Computed values

Task: estimate the PBEsol + non-self-consistent spin-orbit coupling on rescaled r2SCAN geometries result for a suspended 1.07 nm diameter [110]-oriented nanowire of RhSi [P2$_1$3] (46 atoms per unit cell, composition Rh$_{23}$Si$_{23}$, T = 300 K, transport along the wire axis) (remark: not checked against measurements).
Answer: ballistic conductance at -0.2 eV relative to the Fermi level 1.07 G₀, ballistic conductance at -0.1 eV relative to the Fermi level 1.35 G₀, ballistic conductance at +0.1 eV relative to the Fermi level 1.45 G₀ and ballistic conductance at +0.2 eV relative to the Fermi level 1.13 G₀

Task: estimate the r2SCAN on rescaled PBEsol geometries result for a suspended 1.06 nm diameter [111]-oriented nanowire of AlCo [Pm$\bar{3}$m] (38 atoms per unit cell, composition Al$_{19}$Co$_{19}$, T = 300 K, transport along the wire axis) (remark: not checked against measurements).
Answer: Sharvin conductance 4.93 G₀, Sharvin conductance per unit cross section G$_{Sh}$/A 0.437 ×10¹⁵ S/m², Sharvin conductance per unit area relative to the bulk value 1.15, σ/σ$_{bulk}$ (same constant τ) 0.779 and ratio of majority-spin to total ballistic conductance 38 %

Q: What does RPBE on rescaled r2SCAN geometries give for a suspended 0.82 nm diameter [110]-oriented nanowire of Ir [Fm$\bar{3}$m] (periodic cell of 10 atoms, current parallel to the wire, at 300 K) (remark: not checked against measurements; functionals differ widely on its moments)?
A: The ballistic conductance at -0.2 eV relative to the Fermi level is 11.9 G₀, the ballistic conductance at -0.1 eV relative to the Fermi level is 12.5 G₀, the ballistic conductance at +0.1 eV relative to the Fermi level is 11.3 G₀ and the ballistic conductance at +0.2 eV relative to the Fermi level is 10.6 G₀.

Task: estimate the DFT (r2SCAN) result for a suspended 0.43 nm diameter [2$\bar{1}$$\bar{1}$0]-oriented nanowire of WC [P$\bar{6}$m2] (4 atoms per unit cell, composition W$_2$C$_2$, T = 300 K, transport along the wire axis) (remark: not checked against measurements; partly reconstructed from the ideal cut; another spin state competes).
Answer: Sharvin conductance 2.79 G₀, Sharvin conductance per unit cross section G$_{Sh}$/A 1.51 ×10¹⁵ S/m², Sharvin conductance per unit area relative to the bulk value 5.70 and σ/σ$_{bulk}$ (same constant τ) 6.79

Q: What does RPBE on rescaled r2SCAN geometries give for a suspended 1.52 nm diameter [110]-oriented nanowire of Au [Fm$\bar{3}$m] (periodic cell of 30 atoms, current parallel to the wire, at 300 K) (remark: not checked against measurements)?
A: The Sharvin conductance is 21.5 G₀, the Sharvin conductance per unit cross section G$_{Sh}$/A is 0.893 ×10¹⁵ S/m², the Sharvin conductance per unit area relative to the bulk value is 1.02 and the σ/σ$_{bulk}$ (same constant τ) is 0.920.

Task: estimate the RPBE on rescaled r2SCAN geometries result for a free-standing 0.65 nm diameter [001] nanowire of CuAl2 [I4/mcm] (11 atoms per repeat, as Al7Cu4, 300 K, current along the wire) (remark: not checked against measurements; partly reconstructed from the ideal cut).
Answer: Sharvin conductance 2.57 G₀, Sharvin conductance per unit cross section G$_{Sh}$/A 0.580 ×10¹⁵ S/m², Sharvin conductance per unit area relative to the bulk value 0.514 and σ/σ$_{bulk}$ (same constant τ) 0.359

Task: estimate the PBEsol on rescaled r2SCAN geometries result for a suspended 1.15 nm diameter [110]-oriented nanowire of Cu [Fm$\bar{3}$m] (periodic cell of 23 atoms, current parallel to the wire, at 300 K) (remark: not checked against measurements).
Answer: Sharvin conductance 14.5 G₀, Sharvin conductance per unit cross section G$_{Sh}$/A 1.09 ×10¹⁵ S/m², Sharvin conductance per unit area relative to the bulk value 0.918 and σ/σ$_{bulk}$ (same constant τ) 0.807

Q: What does RPBE on rescaled PBEsol geometries give for a free-standing 0.61 nm diameter [2-1-10] nanowire of Co [P63/mmc] (7 atoms per repeat, 300 K, current along the wire) (remark: not checked against measurements)?
A: The Sharvin conductance is 7.19 G₀, the Sharvin conductance per unit cross section G$_{Sh}$/A is 1.80 ×10¹⁵ S/m², the Sharvin conductance per unit area relative to the bulk value is 1.69, the σ/σ$_{bulk}$ (same constant τ) is 1.68 and the ratio of majority-spin to total ballistic conductance is 42 %.

Q: What does RPBE on rescaled r2SCAN geometries give for a free-standing 0.94 nm diameter [111] nanowire of Mo [Im-3m] (12 atoms per repeat, 300 K, current along the wire) (remark: not checked against measurements; functionals differ widely on its moments; the k-mesh may miscount a channel)?
A: The ballistic conductance at -0.2 eV relative to the Fermi level is 10.7 G₀, the ballistic conductance at -0.1 eV relative to the Fermi level is 11.3 G₀, the ballistic conductance at +0.1 eV relative to the Fermi level is 11.9 G₀ and the ballistic conductance at +0.2 eV relative to the Fermi level is 14.9 G₀.

Q: What does RPBE on rescaled r2SCAN geometries give for a free-standing 1.46 nm diameter [100] nanowire of RhAl [Pm-3m] (38 atoms per repeat, as Al19Rh19, 300 K, current along the wire) (remark: not checked against measurements)?
A: The Sharvin conductance is 10.1 G₀, the Sharvin conductance per unit cross section G$_{Sh}$/A is 0.451 ×10¹⁵ S/m², the Sharvin conductance per unit area relative to the bulk value is 0.942 and the σ/σ$_{bulk}$ (same constant τ) is 0.765.

Task: estimate the PBEsol + non-self-consistent spin-orbit coupling on rescaled r2SCAN geometries result for a suspended 1.06 nm diameter [100]-oriented nanowire of Ag [Fm$\bar{3}$m] (periodic cell of 21 atoms, current parallel to the wire, at 300 K) (remark: not checked against measurements).
Answer: ballistic conductance at -0.2 eV relative to the Fermi level 9.09 G₀, ballistic conductance at -0.1 eV relative to the Fermi level 9.88 G₀, ballistic conductance at +0.1 eV relative to the Fermi level 7.27 G₀ and ballistic conductance at +0.2 eV relative to the Fermi level 7.69 G₀

Q: What does PBEsol on rescaled r2SCAN geometries give for a suspended 1.56 nm diameter [0001]-oriented nanowire of MoP [P$\bar{6}$m2] (42 atoms per unit cell, composition Mo$_{21}$P$_{21}$, T = 300 K, transport along the wire axis) (remark: not checked against measurements; functionals differ widely on its moments; its moments gain little, and may vanish with more k-points; the k-mesh may miscount a channel)?
A: The ballistic conductance at -0.2 eV relative to the Fermi level is 14.9 G₀, the ballistic conductance at -0.1 eV relative to the Fermi level is 15.6 G₀, the ballistic conductance at +0.1 eV relative to the Fermi level is 10.9 G₀ and the ballistic conductance at +0.2 eV relative to the Fermi level is 12.1 G₀.

Task: estimate the PBEsol on rescaled r2SCAN geometries result for a suspended 0.57 nm diameter [111]-oriented nanowire of AlRu [Pm$\bar{3}$m] (10 atoms per unit cell, composition Al$_5$Ru$_5$, T = 300 K, transport along the wire axis) (remark: not checked against measurements).
Answer: ballistic conductance at -0.2 eV relative to the Fermi level 2.21 G₀, ballistic conductance at -0.1 eV relative to the Fermi level 2.29 G₀, ballistic conductance at +0.1 eV relative to the Fermi level 1.80 G₀ and ballistic conductance at +0.2 eV relative to the Fermi level 3.17 G₀

Task: estimate the RPBE on rescaled r2SCAN geometries result for a free-standing 0.46 nm diameter [110] nanowire of PtAl [P213] (8 atoms per repeat, as Al4Pt4, 300 K, current along the wire) (remark: not checked against measurements; partly reconstructed from the ideal cut; gapped, so only thermal carriers conduct and the value is very unsure).
Answer: Sharvin conductance 0.0175 G₀, Sharvin conductance per unit cross section G$_{Sh}$/A 0.0078 ×10¹⁵ S/m², Sharvin conductance per unit area relative to the bulk value 0.0347 and σ/σ$_{bulk}$ (same constant τ) 0.0184

Q: What does RPBE on rescaled r2SCAN geometries give for a suspended 0.48 nm diameter [10$\bar{1}$0]-oriented nanowire of Os [P6$_3$/mmc] (periodic cell of 6 atoms, current parallel to the wire, at 300 K) (remark: not checked against measurements)?
A: The Sharvin conductance is 3.35 G₀, the Sharvin conductance per unit cross section G$_{Sh}$/A is 1.44 ×10¹⁵ S/m², the Sharvin conductance per unit area relative to the bulk value is 1.29, the σ/σ$_{bulk}$ (same constant τ) is 0.589 and the ratio of majority-spin to total ballistic conductance is 59 %.

Q: What does RPBE on rescaled r2SCAN geometries give for a suspended 1.03 nm diameter [010]-oriented nanowire of PtSi [Pnma] (20 atoms per unit cell, composition Pt$_{10}$Si$_{10}$, T = 300 K, transport along the wire axis) (remark: not checked against measurements)?
A: The Sharvin conductance is 5.96 G₀, the Sharvin conductance per unit cross section G$_{Sh}$/A is 0.541 ×10¹⁵ S/m², the Sharvin conductance per unit area relative to the bulk value is 1.27 and the σ/σ$_{bulk}$ (same constant τ) is 0.811.

Task: estimate the DFT (r2SCAN) result for a free-standing 0.47 nm diameter [010] nanowire of IrSi [Pnma] (4 atoms per repeat, as Ir2Si2, 300 K, current along the wire) (remark: not checked against measurements; very sensitive to the Fermi level).
Answer: ballistic conductance at -0.2 eV relative to the Fermi level 0.693 G₀, ballistic conductance at -0.1 eV relative to the Fermi level 0.991 G₀, ballistic conductance at +0.1 eV relative to the Fermi level 1.95 G₀ and ballistic conductance at +0.2 eV relative to the Fermi level 2.01 G₀

Task: estimate the RPBE on rescaled r2SCAN geometries result for a free-standing 2.14 nm diameter [100] nanowire of NiAl [Pm-3m] (88 atoms per repeat, as Al44Ni44, 300 K, current along the wire) (remark: not checked against measurements; the k-mesh may miscount a channel).
Answer: Sharvin conductance 39.8 G₀, Sharvin conductance per unit cross section G$_{Sh}$/A 0.825 ×10¹⁵ S/m², Sharvin conductance per unit area relative to the bulk value 0.855 and σ/σ$_{bulk}$ (same constant τ) 0.542

Q: What does RPBE on rescaled r2SCAN geometries give for a suspended 0.79 nm diameter [001]-oriented nanowire of TiSi$_2$ [Fddd] (a < b < c setting, 30 atoms per wire unit cell, composition Ti$_{10}$Si$_{20}$, T = 300 K, transport along the wire axis) (remark: not checked against measurements; partly reconstructed from the ideal cut; gapped, so only thermal carriers conduct and the value is very unsure)?
A: The Sharvin conductance is 0.259 G₀, the Sharvin conductance per unit cross section G$_{Sh}$/A is 0.0399 ×10¹⁵ S/m², the Sharvin conductance per unit area relative to the bulk value is 0.0755 and the σ/σ$_{bulk}$ (same constant τ) is 0.0128.

Q: What does PBEsol on rescaled r2SCAN geometries give for a suspended 1.09 nm diameter [110]-oriented nanowire of Ta [Im$\bar{3}$m] (periodic cell of 24 atoms, current parallel to the wire, at 300 K) (remark: not checked against measurements; functionals differ widely on its moments)?
A: The Sharvin conductance is 12.1 G₀, the Sharvin conductance per unit cross section G$_{Sh}$/A is 1.03 ×10¹⁵ S/m², the Sharvin conductance per unit area relative to the bulk value is 0.574 and the σ/σ$_{bulk}$ (same constant τ) is 0.338.

Task: estimate the DFT (r2SCAN) result for a suspended 1 nm diameter [010]-oriented nanowire of NiSi [Pnma] (22 atoms per unit cell, composition Ni$_{11}$Si$_{11}$, T = 300 K, transport along the wire axis) (remark: not checked against measurements; another spin state competes).
Answer: Sharvin conductance 5.94 G₀, Sharvin conductance per unit cross section G$_{Sh}$/A 0.588 ×10¹⁵ S/m², Sharvin conductance per unit area relative to the bulk value 1.04 and σ/σ$_{bulk}$ (same constant τ) 0.490

Task: estimate the PBEsol on rescaled r2SCAN geometries result for a suspended 0.78 nm diameter [100]-oriented nanowire of CoSi [P2$_1$3] (20 atoms per unit cell, composition Co$_{10}$Si$_{10}$, T = 300 K, transport along the wire axis) (remark: not checked against measurements; functionals differ widely on its moments).
Answer: Sharvin conductance 1.84 G₀, Sharvin conductance per unit cross section G$_{Sh}$/A 0.297 ×10¹⁵ S/m², Sharvin conductance per unit area relative to the bulk value 3.92, σ/σ$_{bulk}$ (same constant τ) 4.00 and ratio of majority-spin to total ballistic conductance 57 %

Q: What does DFT (r2SCAN) give for a suspended 1.14 nm diameter [2$\bar{1}$$\bar{1}$0]-oriented nanowire of TaN [P$\bar{6}$m2] (28 atoms per unit cell, composition Ta$_{14}$N$_{14}$, T = 300 K, transport along the wire axis) (remark: not checked against measurements; magnetic here, unlike the bulk, perhaps spuriously)?
A: The Sharvin conductance is 4.99 G₀, the Sharvin conductance per unit cross section G$_{Sh}$/A is 0.376 ×10¹⁵ S/m², the Sharvin conductance per unit area relative to the bulk value is 10.5, the σ/σ$_{bulk}$ (same constant τ) is 13.3 and the ratio of majority-spin to total ballistic conductance is 50 %.

Task: estimate the PBEsol on rescaled r2SCAN geometries result for a free-standing 0.47 nm diameter [10-10] nanowire of Ru [P63/mmc] (6 atoms per repeat, 300 K, current along the wire) (remark: not checked against measurements).
Answer: ballistic conductance at -0.2 eV relative to the Fermi level 3.72 G₀, ballistic conductance at -0.1 eV relative to the Fermi level 3.60 G₀, ballistic conductance at +0.1 eV relative to the Fermi level 2.84 G₀ and ballistic conductance at +0.2 eV relative to the Fermi level 3.47 G₀